First-principles data

Calculations on the (11-20) surface of Sn3SeTe2 (space group P-3m1) (8.9 Å film) with DFT (PBE) yield a surface energy of 0.2 J m⁻².

With DFT (PBE), we obtain for the (010) face of monoclinic In4NPAs2 (space group Cm, No. 8) (film 6.2 angstroms in thickness) a surface energy of 0.5 J m⁻².